Calculations on a neutral P atom on As's site in clean InAs(001)-β2(2×4) (2.96 nm² cell) with rev-vdW-DF2//r²SCAN+rVV10 (remark: r2SCAN+rVV10 missed its lab check) yield a layer-7-to-top-layer segregation energy, negative if favourable of 0.21 eV, a segregation energy from the seventh atomic layer to the third atomic layer (a fourfold site) (negative if favourable) of -0.07 eV, a segregation energy from the seventh atomic layer to the third atomic layer (a threefold site next to one anion) (negative if favourable) of 0.20 eV and an E$_{seg}$, 7th → 5th atomic layer, negative if favorable of -0.04 eV.